| Formula | Space group | Theory | ρ [g cm⁻³] | avg. NN distance rNN [Å] | Cell parameter a [Å] | Mean distance between the Cu site and its first-shell neighbors [Å] |
|---|---|---|---|---|---|---|
| Ca3Cu8 | Im-3m | r2SCAN | 5.659 | 2.601 | 9.036 | 2.738 |